Calculated properties

Task: estimate the DFT-PBEsol result for potassium calcium cadmium antimonide (K2CaCdSb2) (P-4m2, No. 115).
Answer: cell volume per atom 33.6 A^3/atom

Q: What does PET-OMAD-S (machine-learned potential) give for 15R-ZnS ((0001) biaxial strain, ε = -0.8%)?
A: The E_strained − E_unstrained is 1.240 meV/atom and the average in-plane normal stress (+ tensile, − compressive) is -1.306 GPa.

Q: What does DFT-PBEsol give for ordered Cs0.5K0.5LiO (Cm, No. 8) (remark: doubtful)?
A: The orientationally averaged effective hole mass (harmonic average) is 2.890 mₑ.

Task: estimate the DFT (LDA) result for Sc2SbBi (P6_3/mmc, No. 194) ((0001) biaxial strain, ε = +1%).
Answer: cell volume per atom 25.0 A^3/atom

Task: estimate the DFT-PBEsol result for intermetallic HfTiAgCu (P4mm, No. 99).
Answer: wavenumber of the lowest-lying optical phonon at the Brillouin zone centre (negative if imaginary) 118.9 cm^-1, phonon resistivity ρph perpendicular to c at T = 300 K 15.08 μΩ-cm, phonon-limited electrical resistivity ρc at 300 K 19.82 μΩ-cm, e-ph coupling constant 0.266 and mean free path of electrons at 300 K 7.704 nm

Q: What does DFT-PBEsol give for titanium selenide (Ti3Se) (Cmcm, No. 63)?
A: The Debye temperature (elastic) is 439.7 K.

Q: What does DFT-HSE06 give for intermetallic Sc4Pd3PtBi4 (P-43m, No. 215) (remark: without LO-TO splitting)?
A: The ω_max(Γ) is 223 cm^-1.

Task: estimate the DFT-HSE06 result for Mg2EuAs2 (P-3m1) (-0.5% biaxial strain in the (0001) plane) (remark: doubtful).
Answer: calculated bandgap 1.11 eV

Q: What does PET-OMat-S (machine-learned potential) give for hafnium thorium chloride (HfThCl8) (I-4m2, No. 119) ((110) biaxial strain, ε = +1%)?
A: The cell volume per atom is 26.2 A^3/atom.

Q: What does MN15 give for Al2MgGeN4 (I-42m, No. 121) ((100) biaxial strain, ε = -1.5%)?
A: The calculated bandgap is 6.10 eV.

Task: estimate the HSE03 result for scandium aluminum oxide (Sc6Al2O) (Fm-3m, No. 225) (remark: without LO-TO splitting).
Answer: ω_max(Γ) 423 cm^-1

Q: What does HSE12s give for intermetallic V5Pt (Cmmm, No. 65)?
A: The electronic density of states near the Fermi level (within about 0.2 eV) is 0.553 states/eV per atom.

Task: estimate the DFT-PBEsol result for Ca4TeSBr2 (P2/m, No. 10).
Answer: electronic density of states near the Fermi level (within about 0.4 eV) 0.465 states/eV per atom, Hill shear modulus 21.76 GPa, E_Hill 54.40 GPa, highest phonon frequency at q = 0 for the cell used in the calculation 257.9 cm^-1, ν_VRH 0.250 and vL (polycrystal) 4.150 km/s

Q: What does DFT-r2SCAN give for TiCu2BaS3Se (P1, No. 1)?
A: The E_f is -1.29 eV/atom.

Q: What does r²SCAN+rVV10 give for ordered Si0.1Ge0.9 (I-4m2, No. 119) ([110] axis strained by +1.6%, remaining dimensions unchanged)?
A: The calculated minimum direct band gap is 0.468 eV.

Task: estimate the DFT-PBEsol result for barium calcium oxide (BaCa2O3) (Immm, No. 71) (keeping the BaSr2O3 lattice).
Answer: wavenumber of the lowest-lying optical phonon at the Brillouin zone centre (negative if imaginary) -155.2 cm^-1